DFT results

With r2SCAN, we obtain for orthorhombic TiCoGe in Pnma, orthorhombic a ρ of 7.25 g/cm^3, an energy relative to the most stable decomposition products of 8 meV atom⁻¹, an atomization energy per atom of 5.00 eV/atom and a density of states at the Fermi level of 0.49 per eV per atom.